Computed values

[LDA] Fe4CoAl2 (R-3m), at 4 GPa: mean density of states in a window of roughly ±0.2 eV centred on E_F = 0.787 states/eV per atom, near-E_F spin polarization = 46.74 %, highest spin magnetic moment among all atomic sites = 1.972 μ_B
[HSE06] IrNi4Ag (P3m1): mean density of states in a window of roughly ±0.2 eV centred on E_F = 0.297 states/eV per atom, near-E_F spin polarization = -9.76 %, highest spin magnetic moment among all atomic sites = 1.215 μ_B
[PBEsol] GeC (P3m1): mean density of states in a window of roughly ±0.2 eV centred on E_F = 0.191 states/eV per atom
[SOGGA] Ti3MoCu3 (R3m), under an applied pressure of 3 GPa: mean density of states in a window of roughly ±0.2 eV centred on E_F = 0.941 states/eV per atom
[PBEsol] Y2AuIr (Fm-3m): mean density of states in a window of roughly ±0.2 eV centred on E_F = 0.526 states/eV per atom, mean Fermi speed = 6.642 10⁵ m/s, Hill shear modulus = 39.20 GPa, Young's modulus (Voigt–Reuss–Hill average) = 106.0 GPa, c11 = 167.8 GPa, c12 = 95.27 GPa
[LDA] In2Te (Fmm2), applied [100]–[010] shear of +5.4%: mean density of states in a window of roughly ±0.2 eV centred on E_F = 0.370 states/eV per atom, mean Fermi speed = 7.760 10⁵ m/s, energy relative to the unstrained structure = 7.787 meV atom⁻¹, τ = 1.520 GPa
[LDA] ZrScC4 (P6/mmm), on the lattice of ZrScB4: mean density of states in a window of roughly ±0.2 eV centred on E_F = 0.369 states/eV per atom
[PBEsol] CaRu2S5O (Cm), +2% uniaxial strain along [100]: mean density of states in a window of roughly ±0.2 eV centred on E_F = 0.358 states/eV per atom, energy relative to the unstrained structure = 1.761 meV atom⁻¹, σ_uniaxial (tensile > 0) = 1.846 GPa
[r2SCAN+rVV10] Tl2Sc2Bi2S (I4/mmm): mean density of states in a window of roughly ±0.2 eV centred on E_F = 0.184 states/eV per atom
[mBEEF] Cu6Ge (R-3m), under an applied pressure of 4 GPa: mean density of states in a window of roughly ±0.2 eV centred on E_F = 0.273 states/eV per atom
[PBEsol] Zr3TiNb2Ge4 (Amm2), +6.75% shear strain between [001] and [010]: mean density of states in a window of roughly ±0.2 eV centred on E_F = 0.487 states/eV per atom, energy relative to the unstrained structure = 24.32 meV atom⁻¹, τ = 6.552 GPa
[LDA] In5N2Sb3 (Imm2), uniaxially strained by +1.6% along [010]: mean density of states in a window of roughly ±0.2 eV centred on E_F = 0.263 states/eV per atom
[BEEF-vdW] ZrPt2Se4Te2 (Cm): mean density of states in a window of roughly ±0.2 eV centred on E_F = 0.249 states/eV per atom
[PBEsol] Ag2Sn3 (P63/mmc): mean density of states in a window of roughly ±0.2 eV centred on E_F = 0.446 states/eV per atom
[HSE06] PbSnZnSe3 (I4mm), at 1 GPa (remark: doubtful: the average over energy may be far from the value at the Fermi level itself, and can even change the other way): mean density of states in a window of roughly ±0.2 eV centred on E_F = 0.059 states/eV per atom
[HSE06] Hf5Al2N3 (R-3m), uniaxially strained by -1% along [11-20]: mean density of states in a window of roughly ±0.2 eV centred on E_F = 0.264 states/eV per atom
[AM05] TaNbB3 (Amm2): mean density of states in a window of roughly ±0.2 eV centred on E_F = 0.261 states/eV per atom
[vdW-DF3-opt2] MoPd4 (I4/m): mean density of states in a window of roughly ±0.2 eV centred on E_F = 0.835 states/eV per atom
[PBEsol] Rh2CoPb (I4/mmm), +3% shear strain between [001] and [100]: mean density of states in a window of roughly ±0.2 eV centred on E_F = 1.106 states/eV per atom, mean Fermi speed = 2.501 10⁵ m/s, near-E_F spin polarization = -54.77 %, highest spin magnetic moment among all atomic sites = 1.758 μ_B, energy relative to the unstrained structure = 3.700 meV atom⁻¹, τ = 2.634 GPa
[PBEsol] Ba2CuO2F2 (I4/mmm), under an applied pressure of 4 GPa: mean density of states in a window of roughly ±0.2 eV centred on E_F = 0.103 states/eV per atom
[MGGAC] ordered FeRu2In0.5Ga0.5 (P4/mmm): mean density of states in a window of roughly ±0.2 eV centred on E_F = 0.943 states/eV per atom, near-E_F spin polarization = 46.10 %, highest spin magnetic moment among all atomic sites = 3.264 μ_B
[WC] Co3Ga (Pm-3m): mean density of states in a window of roughly ±0.2 eV centred on E_F = 1.611 states/eV per atom, mean Fermi speed = 1.496 10⁵ m/s, near-E_F spin polarization = -82.14 %, highest spin magnetic moment among all atomic sites = 1.331 μ_B, spin-orbit-induced magnetic anisotropy energy (positive for an easy axis) = 0.000 meV atom⁻¹, magneto-crystalline anisotropy energy (MAE) per volume (positive values favour an easy axis) = 0.000 MJ/m³
[revTPSS] NiCu (Pm-3m): mean density of states in a window of roughly ±0.2 eV centred on E_F = 1.564 states/eV per atom, mean Fermi speed = 1.859 10⁵ m/s, near-E_F spin polarization = -46.73 %, highest spin magnetic moment among all atomic sites = 0.181 μ_B
[OFR2] NbMoTe4 (Amm2), +1.6% strain along the [100] axis, no transverse cell relaxation: mean density of states in a window of roughly ±0.2 eV centred on E_F = 0.577 states/eV per atom